Simulation summary

At the LAK level, hexagonal LaPdHg in P6̄2m (r2SCAN structure) shows a Fermi velocity averaged over the Fermi surface of 4.22 ×10⁵ m/s.
According to LAK, orthorhombic HfNiSi in Pnma (r2SCAN structure, axes b < a < c) has a Fermi velocity averaged over the Fermi surface of 3.10 ×10⁵ m/s.
According to r²SCAN, Cu3AsS4 in P-43m (r2SCAN structure) has a Fermi velocity averaged over the Fermi surface of 3.86 ×10⁵ m/s.
At the HSE06 level, hexagonal Li₂ZnSi in P6₃/mmc (r2SCAN structure) shows a Fermi velocity averaged over the Fermi surface of 7.80 ×10⁵ m/s.
At the HSE06 level, Ca2Pd2Ag in Immm (r2SCAN structure, axes a < b < c) shows a Fermi velocity averaged over the Fermi surface of 9.58 ×10⁵ m/s.
At the LAK level, Ca3Rh8B6 in Fmmm (r2SCAN structure, axes a < b < c) shows a Fermi velocity averaged over the Fermi surface of 4.93 ×10⁵ m/s.
According to LAK, B33 ZrPd (r2SCAN structure, axes a < c < b) (remark: the lattice has imaginary phonons at 295 K in one or more functionals) has a Fermi velocity averaged over the Fermi surface of 4.45 ×10⁵ m/s.
At the HSE06 level, orthorhombic LaZn₂ in Imma (r2SCAN structure, axes a < c < b) shows a Fermi velocity averaged over the Fermi surface of 4.66 ×10⁵ m/s.